Computed values

* Si with 3 Si atom(s) removed and 2 B atom(s) added (charge state −1, configuration 048230): PBEsol E_rel (start = 0) 0.33 eV